{"compound": "rhombohedral BaCa2Ag2Sn2", "space_group": "No. 166", "method": "DFT (r2SCAN)", "electric field gradient V_zz at Ba [×10²¹ V/m²]": -1.10, "asymmetry parameter of the electric field gradient at Ba": 0.00, "abs(C_Q) for Ba [MHz]": 6.27, "highest NQR transition frequency for Ba [MHz]": 3.14, "electric field gradient V_zz at Ca [×10²¹ V/m²]": 0.88, "asymmetry parameter of the electric field gradient at Ca": 0.00}